FeGeMo(331) slab (F-43m), ISPIN = 1 | r2SCAN+rVV10 | surface energy γ 3.04 J/m2
Fe2Ga4Mo(211) slab (I4/mmm) | r2SCAN | surface energy γ 1.57 J/m2
Ge4Se3Te (R3m) | r2SCAN+rVV10 | atomic volume 24.4 Å^3/atom
wolframite-type InO4V(11-1) slab | r2SCAN | surface energy γ 0.80 J/m2
F4MnZn (I41md) | r2SCAN+U | maximum altermagnetic spin splitting 0.23 eV | average altermagnetic spin splitting 0.064 eV | energy of the lowest non-altermagnetic order relative to the lowest altermagnetic order 1.7 meV per magnetic atom
IO4P (I-4) | diffusion Monte Carlo on cohesion (with LDA's fixed nodes) | atomisation energy per atom calculated with diffusion QMC 3.85 eV atom⁻¹
CoIn2Zr6 (P-62m) | r2SCAN (remark: the magnetic order is undecided) | maximum on-site magnetic moment 0.14 μB | spontaneous magnetization 0.10 T | absolute DOS spin polarization at EF 7 %
Fe15O24Sc (R-3) | r2SCAN+U | net magnetization after relaxing the spin orientations 0.00 T | stabilisation of the most favourable collinear or non-collinear magnetic structure with respect to FM 123 meV per magnetic atom
Cl7PrZr (C2/m) | r2SCAN+rVV10 | atomic volume 28.2 Å^3/atom
BSnY3 (Pm-3m) | r2SCAN+rVV10 | compression modulus 71 GPa
AlFe2Os (P42/mmc) | r2SCAN | compression modulus 208 GPa
Ba3O12Re2SrTi2 (Pn-3m) | r2SCAN | atomic volume 12.8 Å^3/atom
CrHfO5 (P4/n) | r2SCAN+rVV10 | atomic volume 13.2 Å^3/atom
Co2FePd2Pt (Amm2), j: 0.7, double counting: fixed, bands: pbesol, kelvin: 600 | PBEsol+DMFT at 600 K with J = 0.7 eV and a fixed double counting | minimum of the magnetic-ion character at the VBM and at the CBM (DMFT, 0 if gapless or if the gap is set by a wide band) 0.00 %
Hf3N6W (P-31c) | r2SCAN | atomic volume 12.4 Å^3/atom
TiW2O7 (P21/c) | r2SCAN+U+rVV10 (remark: the magnetic order is undecided) | maximum on-site magnetic moment 0.93 μB | spontaneous magnetization 0.21 T | E(lowest non-FM order) − E(FM) 0.0 meV per magnetic atom